HSE06 hybrid DFT run on Pt on Si's site with added H near the interface of Si4O5N2 on Si(001), 3.4 Å into the Si from interface 1 (remark: one site in one model; this method missed its lab check) finished: isotropic hyperfine coupling constant A_iso of the 195Pt nucleus with the most spin density, charge state -2 = 36.3 MHz